First-principles data

We ran rev-vdW-DF2 on the band of the antisymmetric N-H stretch of weakly hydrogen-bonded NH2 bonded to Si (3 modes per cell) at the reacting site after the step N-H* + SiMe3(NMe2) → N-SiMe2(NMe2)* + CH4 on β-Si3N4(0001) with 6.0 NH2 and 6.0 NH per nm² (1.5 nm² cell) (remark: not checked against measurements; the product may have lower forms) and found that its out-of-plane IR intensity per cell is 14 km/mol.